Computed values

Bi2MgSnO6 [P4/mmm] by HSE06@PBE -> calculated bandgap energy 1.8 eV
cubic strontium fluoride by PBEsol+SOC -> calculated bandgap energy 6.9 eV
Bi3Sb [Cm] by rSCAN -> calculated bandgap energy 0.0 eV
ordered Ge0.125Si0.875 [R3], ε_biax = -1.5% in the (0001) plane, all other strains zero by r2SCAN -> calculated bandgap energy 0.0 eV
defect chalcopyrite HgGa2Se4 [I-4] by PBE+U -> calculated bandgap energy 1.0 eV; vs experiment: band gap = 1.95 eV (single crystal, photoelectric measurements)
rutile hafnium dioxide by GW (G0W0 from LDA) -> calculated bandgap energy 5.9 eV; vs experiment: HfO2 (monoclinic, P21/c): band gap = 5.8 eV
Ru2PS2Br [P21], ε_biax = +2.25% in the (001) plane, all other strains zero by PBEsol -> calculated bandgap energy 0.0 eV
Ag2Cu2OS [Cmm2], -2% [100] uniaxial strain by B3LYP -> calculated bandgap energy 2.2 eV